Simulation summary

DFT (PBEsol) gives rhombohedral B$_{2}$W(11-20) (R-3m) (thickness t = 6.0 Å) a DOS within ~0.2 eV of E$_{F}$ of 0.395 states/eV per atom.